DFT results

Calculations on the reaction NH2* → NH* + H* (ligand's decomposition on a metal; following NH3 → NH2* + H) on bare W(110) (1.13 nm² cell) with r²SCAN+rVV10 yield a transition-state interatomic distance of the N–H bond broken in the reaction of 1.21 Å and a lower bound on the magnitude of the imaginary frequency at the transition state of 834 cm⁻¹.